one Ru atom on free-standing monolayer 1H-WS2 with one S vacancy in the upper face; rev-vdW-DF2 on r²SCAN+rVV10 geometries (remark: not checked against measurements); Ea for penetration of the sheet from above, from the landing site 4.66 eV; bottom-to-top penetration barrier (Eb) from the as-landed adsorbed state 2.60 eV
aqueous-phase Si–H scission of Si(OH)2F-H by HF, associative attack at 1 molar etchant, with 3 more water molecules included explicitly; ωB97M-V/SMD//B3LYP-D4 (remark: this method missed its lab check); gas-phase electronic term ΔE‡_gas of the Gibbs energy of activation at 25 °C 39.5 kJ mol⁻¹; implicit solvation contribution to the free energy barrier at 25 °C -24.9 kJ mol⁻¹; ZPE correction to the activation free energy at 25 °C 6.5 kJ mol⁻¹; thermal enthalpy contribution to ΔG‡ at 25 °C -1.8 kJ mol⁻¹; entropic component of the activation free energy (−TΔS, 25 °C) 51.9 kJ mol⁻¹
TiN(100) (clean surface), HfCl4 adsorbed on a full inhibitor layer of acetic acid (bound by AcOH → C2H3O2* + ½ H2; 5.6 per nm²), lateral cell area 1.78 nm², under 10 Pa of gas; transition-state theory on r²SCAN+rVV10 (remark: not checked against measurements; with estimated vibrations); log10 of the equilibrium fractional coverage by the intact molecule at 250 °C, ignoring reactions -9.7
Y in place of Zr at the 180° domain wall on (100) in polar orthorhombic (Pca21) ZrO2, with the tetragonal pattern reversed and the polar layers in register, charge -1, defect at (0, 0, 0) of the non-polar parent's cell, one defect per 51 Å² of wall, wall moving with oxygen crossing the cation plane; r²SCAN on r²SCAN+rVV10 geometries (remark: not checked against measurements; uncorrected for its images' field, which can attract the wall); barrier to the wall stepping through the defect in the more favourable direction 0.033 eV; harder-direction activation barrier for a domain-wall step across the defect 0.170 eV; overall energy barrier for the domain wall to pass the defect, easier direction 0.192 eV; overall barrier to wall passage through the defect, higher-barrier direction 0.204 eV
the reaction CHNH2* → NH2* + CH* on Al-terminated Al3Ta(110); harmonic transition-state theory on rev-vdW-DF2 (remark: this method missed its lab check on barriers); lg(k_fwd/s⁻¹) at 200 °C 7.2; lg(k_fwd/s⁻¹) at 300 °C 8.4; lg(k_fwd/s⁻¹) at 400 °C 9.2; log₁₀(k_−1/s⁻¹), reverse step, per site with θ = 1 for each reacting adsorbate, T = 300 °C -2.0
diamond cubic Si (Fd-3m), Ga on Si's site next to Te on Si's site, charge +1, atom: Si with 3 Si at 2.34 to 2.35 Å and 1 Te at 2.60 Å, 2.6 Å from the defect; r²SCAN ΔSCF (remark: such values missed their lab check; one k-point can split like atoms by about 0.3 eV; the frozen core may make Si's shifts 10 to 20% too large); ΔBE(Si 2p) vs. defect-free bulk 0.96 eV; initial-state contribution to the Si 2p core-level shift relative to the perfect crystal 1.01 eV; final-state contribution to the Si 2p core-level shift relative to the perfect crystal -0.05 eV
regular Ga-O bond near the interface of amorphous Al2O3 on β-Ga2O3(-201), 1.8 Å into the β-Ga2O3 from interface 1, total charge 0, reaction: Ga-O + H2 → Ga-H + H-O; HSE (remark: one path at one site in one model; not checked against measurements); apparent reaction barrier measured from the isolated neutral site and gaseous H2 3.36 eV
a-In–Ga–Zn–O with cation ratio In:Ga:Zn = 3:1:2, O atom (bonded to 3 In and 1 Zn at 2.08 to 2.32 Å), quenched sample no. 7, free of defects; r²SCAN with semicore states (remark: such values missed their lab check; a learned potential made the glass); electric quadrupole coupling constant C_Q of the O-17 nucleus -3.22 MHz
gallium nitride (P63mc), WZ phase, relaxed [0001] tensile test, constant P = −2 GPa, σ and ε referenced to the hydrostatic state; GGA-PBEsol (remark: not checked against measurements); ideal strength in tension (first peak of the true stress vs. strain curve) 31.1 GPa; engineering strain at the peak of the tensile stress–strain curve 13.4 %
RuP3 (P-1); optB88-vdW//rev-vdW-DF2 (remark: not checked against measurements); formation free energy at 200 °C with harmonic phonons, referenced to solid Ru and black phosphorus -0.485 eV per atom; formation free energy at 300 °C with harmonic phonons, referenced to solid Ru and black phosphorus -0.478 eV per atom; formation free energy at 400 °C with harmonic phonons, referenced to solid Ru and black phosphorus -0.472 eV per atom
polar orthorhombic (Pca21) Hf0.75Zr0.25O2 with Sr on 6.25% of the cation sites and compensating vacancies on 3.12% of the O sites, stress-free, one quasi-random Hf23Zr7Sr2O62 cell; r²SCAN; mean static dielectric constant at fixed strain 22.8; static dielectric constant for E ∥ a (long axis), clamped cell 20.8; b-axis static k value at fixed strain 23.2; static dielectric tensor component ε33 at fixed strain, with 3 along the polar axis c 24.3
4H-SiC (P63mc), interstitial W, net spin 0 μB at charge +4 and 1 μB at charge +3; DD-r²SCAN + one-dimensional multiphonon theory with HSE06 coupling (remark: an unsure charge correction; the repulsion is overstated; such values missed their lab check badly, and real capture can be far faster); σp(T = 300 K) for direct multiphonon capture of a hole at a defect of charge +3 1.6e-23 cm²
adsorbed Al(CH3)3 on Mo(110) with preadsorbed CH3 at 7.1 per nm², in-plane cell area 1.12 nm²; r²SCAN+rVV10//rev-vdW-DF2 (remark: the same calculation in rev-vdW-DF2 missed its lab check on clean surfaces); E_ads (negative if bound) -0.66 eV
zinc-blende GaSb (F-43m), H on Sb's site, charge -2, H relaxed off the site, like an interstitial beside a vacancy, no free-carrier scattering, 1e20 defects/cm³; HSE06 (partly with r²SCAN force constants) + T-matrix and Boltzmann transport (remark: the same calculation in r2SCAN missed its lab check on dopants that give free carriers; the defect's scattering is probably a little low; from a small supercell, whose images affect the defect strongly; rough, as an atom is too loosely held to be harmonic); average phonon-defect scattering rate at 0.5 THz 0.98 ns⁻¹; average phonon-defect scattering rate at 1 THz 79 ns⁻¹; average phonon-defect scattering rate at 1.5 THz 130 ns⁻¹; average phonon-defect scattering rate at 2 THz 100 ns⁻¹; average phonon-defect scattering rate at 3 THz 140 ns⁻¹
gas-phase formation of Rh(SiH3)(CO)4 and H2 from RhH(CO)4 and SiH4 by silylation; transition-state theory with Eckart tunneling on ωB97M-V//ωB97X-D3(BJ) (remark: not checked against measurements); log₁₀ of the rate coefficient in cm³ molecule⁻¹ s⁻¹ at 100 °C in the high-pressure limit -44.6; log₁₀ of the rate coefficient in cm³ molecule⁻¹ s⁻¹ at 200 °C in the high-pressure limit -38.0; log₁₀ of the rate coefficient in cm³ molecule⁻¹ s⁻¹ at 300 °C in the high-pressure limit -33.6; log₁₀ of the rate coefficient in cm³ molecule⁻¹ s⁻¹ at 400 °C in the high-pressure limit -30.5
an O vacancy near the interface of amorphous Al2O3 on amorphous InGa3Zn2O8, 6.3 Å into the amorphous InGa3Zn2O8 from interface 1, at a site bonded to 1 Ga + 2 In + 1 Zn; r²SCAN (remark: one site in one model; one charge is only metastable; the glass itself may hold the carrier; a lower structure may be missing; the same calculation in HSE06 missed its lab check); +2/0 trap level above the valence band edge of amorphous InGa3Zn2O8 2.19 eV